Simulation summary

Formula  Symmetry  Method  Remark  Formation energy from the elements [eV per atom]
NaLiGe4O6  P-3m1, trigonal  revPBE  doubtful: it includes the strain energy of another functional's geometry  -1.07